First-principles data

HSE06 + a hydrogenic model with r²SCAN's band mass predicts that interstitial Al in GeSi3 (P-4m2) (an ordered alloy) (remark: a lower state may be missing; this method missed its lab check) has a transition level above valence band (+1/0) of 0.90 eV and a transition level below conduction band (+1/0) of 0.03 eV.
DD-RSH-CAM gives the point defect Cl_i in alpha-AlF3 (R-3c) (remark: a lower state may be missing; the carriers may be the host's own; a charge may not be stable; the host's gap may be too wide; the guest may have taken a host atom's site; this method missed its lab check) a transition level above valence band (+3/+1) of 4.24 eV and a transition level below conduction band (+3/+1) of 11.27 eV.
DD-RSH-CAM + a hydrogenic model with r²SCAN's band mass gives the point defect B_Te in rhombohedral GeTe (remark: spin-orbit coupling matters here, and is left out; this method missed its lab check) a transition level above valence band (0/-1) of 0.00 eV, a transition level below conduction band (0/-1) of 0.55 eV, a transition level above valence band (-1/-2) of 0.00 eV, a transition level below conduction band (-1/-2) of 0.55 eV, a transition level above valence band (-2/-3) of 0.00 eV and a transition level below conduction band (-2/-3) of 0.55 eV.
HSE06 hybrid DFT gives Rh substituting for W in free-standing monolayer 2H-WSe2 (remark: such values missed their lab check) a transition level above valence band (0/-1) of 1.34 eV, a transition level below conduction band (0/-1) of 0.73 eV, a transition level relative to the vacuum level (0/-1) of -4.13 eV, a transition level above valence band (-1/-2) of 2.36 eV, a transition level below conduction band (-1/-2) of -0.28 eV and a transition level relative to the vacuum level (-1/-2) of -3.12 eV.
HSE06 hybrid DFT gives the point defect Ru_Al in w-AlN (energetically preferred configuration in each charge state) (remark: the spin is unsure; not checked against measurements) a transition level above valence band (0/-1) of 3.48 eV, a pressure coefficient of the transition level's height above the valence band (0/-1) of 13 meV/GPa and a pressure coefficient of the transition level's depth below the conduction band (0/-1) of 30 meV/GPa.
HSE06 hybrid DFT gives the point defect H_O in HfO2 (Pca21) (site 4a, local environment Hf: 4, O: 3, mean bond length at the site 2.33 Å) (remark: the carriers may be the host's own; the host's gap may be too narrow; this method missed its lab check) a transition level above valence band (+1/-1) of 4.96 eV and a transition level below conduction band (+1/-1) of 1.12 eV.
HSE06 hybrid DFT gives the point defect Co_Ga in cubic AsGa (remark: spin-orbit coupling matters here, and is left out; may be too deep; less sure for a partly filled d or f shell; this method missed its lab check) a transition level above valence band (0/-1) of 0.14 eV and a transition level below conduction band (0/-1) of 1.21 eV. Experiment gives AsGa (F-43m) a defect level above the valence band of 0.16 eV (for Co, acceptor).
HSE06 hybrid DFT gives interstitial Ni inside the layer in free-standing monolayer 2H-MoTe2 (remark: a charge is only barely stable; such values missed their lab check) a transition level above valence band (+1/0) of 0.02 eV, a transition level below conduction band (+1/0) of 1.55 eV and a transition level relative to the vacuum level (+1/0) of -5.20 eV.
DD-r²SCAN gives the point defect Hg_Ga in GaInO4Zn (P2/m) (no cation disorder, net spin moment per supercell 0 μB in charge state +1 and 1 μB in charge state 0) a transition level above valence band (+1/0) of 0.79 eV and a transition level below conduction band (+1/0) of 3.30 eV.
dielectric-dependent range-separated hybrid r²SCAN predicts that atomic gold adsorbed on suspended monolayer 2H-MoS2 subjected to 4% equibiaxial tension (remark: such values missed their lab check) has a transition level above valence band (+1/0) of 0.68 eV, a transition level below conduction band (+1/0) of 1.08 eV and a transition level relative to the vacuum level (+1/0) of -5.68 eV.
DD-RSH-CAM gives the point defect Zn_i in cubic GaP (remark: a lower state may be missing; the guest may have taken a host atom's site; this method missed its lab check) a transition level above valence band (+2/0) of 1.40 eV and a transition level below conduction band (+2/0) of 0.92 eV.
dielectric-dependent range-separated hybrid r²SCAN gives an adatom of Ti on free-standing monolayer GaS (remark: the same atoms are lower as another defect; an unsure charge correction; such values missed their lab check) a transition level above valence band (-1/-2) of 4.01 eV, a transition level below conduction band (-1/-2) of 0.29 eV and a transition level relative to the vacuum level (-1/-2) of -3.33 eV.